Simulation summary

CsAsTe(302) surface [P-421c]; r2SCAN+rVV10 (remark: perhaps lowered by a distortion); surface energy per unit area: 0.24 J/m2